{"compound": "NaScBi2O6", "space_group": "R3, rhombohedral", "system": "neutral scandium-on-bismuth antisite (ScBi) (site 2 of 2), 30-atom supercell", "method": "HSE06 hybrid DFT", "mean outward NN displacement Δr around the defect [Å]": -0.189, "maximum host-atom displacement Δr_max [Å]": 0.251}